Task: estimate the DFT-PBEsol result for Ga2SSeTe (Cm).
Answer: effective mass of electrons 0.14 m_0

Task: estimate the PET-OMat-S (machine-learned potential) result for PtPd₂NiGe₄ (Pm) (uniaxial strain ε = +4.5% along [001]).
Answer: E(ε) − E(0) 8.845 meV/atom and uniaxial stress (tension positive) 3.935 GPa

Q: What does r²SCAN+rVV10 give for ScPd₅As (P4/mmm)?
A: The electronic DOS in a window of about ±0.2 eV centered on the Fermi energy is 0.224 states/eV per atom.

Q: What does DFT-HSE06 give for Ba₂N₆BrF (Pm)?
A: The calculated bandgap is 5.22 eV.

Q: What does TPSS give for V₄Fe₅Ge (P4/mmm) (remark: doubtful)?
A: The electronic DOS in a window of about ±0.2 eV centered on the Fermi energy is 0.978 states/eV per atom, the spin polarization ratio near the Fermi energy is 66.36 % and the largest atomic spin magnetic moment is 1.600 μ_B.

Q: What does DFT-HSE06 give for NpSi2 (C2/c)?
A: The electronic DOS in a window of about ±0.4 eV centered on the Fermi energy is 0.492 states/eV per atom and the largest atomic spin magnetic moment is 3.537 μ_B.

Q: What does DFT-PBEsol give for BaSrH2Br4 (P1) (P1 order with 67% unlike pairs)?
A: The effective mass of electrons is 0.73 m_0.

Q: What does PBEsol+DMFT give for Sc₄RuAg₃ (P4/mmm)?
A: The highest long-lived on-site d-electron moment in the paramagnetic (PM) phase is 0.000 μ_B, the max. d-shell μ_inst is 1.438 μ_B and the quasiparticle mass renormalisation is 1.008.

Task: estimate the DFT-r2SCAN result for SC16 gallium arsenide (biaxially strained by +2.4% in the (001) plane).
Answer: theoretical density 5.497 g cm⁻³, mean nearest-neighbour (NN) spacing 2.426 Å, minimum first-shell coordination distance d_min of Ga 2.426 Å, distance from Ga to its farthest first-shell neighbor 2.567 Å and strain perpendicular to the (001) plane -1.179 %
Experimentally, unstrained GaAs (zincblende, F-43m) has a density of 5.32 g/cm³ (300 K).

Q: What does r²SCAN+D3(BJ) give for Xe (P63/mmc)?
A: The V/N is 61.2 Å³/atom.

Q: What does AM05 give for Rh₂NiCuAl₄ (Amm2) (remark: doubtful: it includes the strain energy of another functional's geometry)?
A: The formation energy from the elements is -0.75 eV per atom.

Task: estimate the DFT-HSE06 result for scrutinyite (lead dioxide) (remark: doubtful: it includes the strain energy of another functional's geometry).
Answer: formation energy from the elements -0.79 eV per atom
Experiment gives it a formation enthalpy of -63.2 kcal/mol (α, 298 K).